DFT results

At the DFT-LDA level, a neutral Cu interstitial defect in Mo3 S3 Se5 Ta1 [P3m1, no. 156] (cell size N_atoms = 36) shows an average DOS within approximately ±0.4 eV of the Fermi level of 0.216 states/eV per atom. According to DFT (PBEsol), Hf1 Ni6 Ta1 [P6̄m2, no. 187] has an average DOS within approximately ±0.4 eV of the Fermi level of 0.459 states/eV per atom. At the DFT (PBEsol) level, a neutral Y self-interstitial in Al1 Y2 Zn1 [Amm2, no. 38] (cell size N_atoms = 24) shows an average DOS within approximately ±0.4 eV of the Fermi level of 0.877 states/eV per atom. According to DFT-LDA, a Zn-for-In substitution in ordered MgIn₀.₅Ga₀.₅ [P4/mmm, no. 123] (25% Zn doping) has an average DOS within approximately ±0.4 eV of the Fermi level of 0.340 states/eV per atom. According to vdW-DF2, a W-for-Cr substitution in Ba₃Cr₂O₈ (barium chromate(V)) [R3̄m, no. 166] (sublattice concentration 1/4) has an average DOS within approximately ±0.4 eV of the Fermi level of 0.300 states/eV per atom, a near-E_F spin polarization of 99.74 %, a net spin magnetic moment per cell of 4 μB and a largest on-site spin moment of 1.204 μB. According to r2SCAN meta-GGA, As5 La1 Sb1 Y5 [P1, no. 1] has an average DOS within approximately ±0.4 eV of the Fermi level of 0.099 states/eV per atom and a mixing energy relative to LaY₅Sb₆ and LaY₅As₆ in the C2/m structure of 17.14 meV atom⁻¹. According to WC, a W-for-Au substitution in β-Ti₃Au [Pm3̄n, no. 223] (25% W doping) has an average DOS within approximately ±0.4 eV of the Fermi level of 1.276 states/eV per atom. According to DFT (PBEsol), a neutral vanadium vacancy defect (next to 4 Mo, 4 Rh and 6 V) in Mo2 Rh1 V3 [P4/mmm, no. 123] (cell size N_atoms = 24) has an average DOS within approximately ±0.4 eV of the Fermi level of 0.873 states/eV per atom. According to r2SCAN+D3(BJ), S1 Sn3 Te7 Zr1 [Pm, no. 6] has an average DOS within approximately ±0.4 eV of the Fermi level of 0.491 states/eV per atom. According to N12, a neutral Zr-on-Al antisite in L12 zirconium trialuminide [Pm3̄m, no. 221] (cell size N_atoms = 32) has an average DOS within approximately ±0.4 eV of the Fermi level of 0.422 states/eV per atom. According to v2-sregTM, Sc substituting for Pt in L12 FePt3 [Pm-3m] (16.7% Sc) (remark: not the ground state) has an average DOS within approximately ±0.4 eV of the Fermi level of 0.733 states/eV per atom, a near-E_F spin polarization of -39.20 %, a net spin magnetic moment per cell of 6.995 μB and a largest on-site spin moment of 2.994 μB. According to HSE06 hybrid DFT, a Ru-for-Fe substitution (next to 7 Al and 3 Fe) in Al7 Fe5 La1 [C2, no. 5] (sublattice concentration 1/10) has an average DOS within approximately ±0.4 eV of the Fermi level of 0.309 states/eV per atom, a near-E_F spin polarization of -19.60 %, a net spin magnetic moment per cell of 23.25 μB and a largest on-site spin moment of 3.065 μB. According to vdW-DF, Fe substituting for Si in Ta2Si [I4/mcm] (1 in 8) has an average DOS within approximately ±0.4 eV of the Fermi level of 0.594 states/eV per atom. According to r2SCAN meta-GGA, a neutral K vacancy in KLaFe2O6 [P4/mmm] (40-atom cell) has an average DOS within approximately ±0.4 eV of the Fermi level of 0.153 states/eV per atom, a near-E_F spin polarization of 30.81 %, a net spin magnetic moment per cell of 30.98 μB and a largest on-site spin moment of 3.238 μB. According to r2SCAN meta-GGA, a neutral Sn-on-Ga antisite (next to 2 Ga and 1 Sn) in Ba2 Ga3 Sn1 [Pmm2, no. 25] (cell size N_atoms = 24) has an average DOS within approximately ±0.4 eV of the Fermi level of 0.398 states/eV per atom. According to DFT (PBEsol), Sn substituting for Pt in orthorhombic PtSi [Pnma] (1 in 16) has an average DOS within approximately ±0.4 eV of the Fermi level of 0.296 states/eV per atom.